Computed values

SrZn2O3 (Immm)
functional: HSE06
theoretical smallest direct gap: 3.643 eV